rock-salt CaO (space group Fm-3m), As substituting for O, 1 in 16; DFT (LDA); net spin magnetisation per cell: 0.999 μ_B; largest atomic spin magnetic moment: 0.314 μ_B